Calculated properties

HSE06 gives Au2 N1 Sr4 [I4/mmm] (remark: doubtful: it includes the strain energy of another functional's geometry) a ΔH_f of -0.6 eV/atom.